r2SCAN+rVV10 gives Cd2CuCsTe3 (space group Ama2, No. 40) a V/N of 34.1 A^3/atom. HSE06+D3 gives Hg3AsSe4Br (space group P63mc, No. 186) a V/N of 26.3 A^3/atom. DFT (r2SCAN) predicts that AlAuSc (space group P-62m, No. 189) has a V/N of 18.4 A^3/atom. DFT (r2SCAN) predicts that MgRb2SiO4 (space group I-4, No. 82) has a V/N of 15.8 A^3/atom.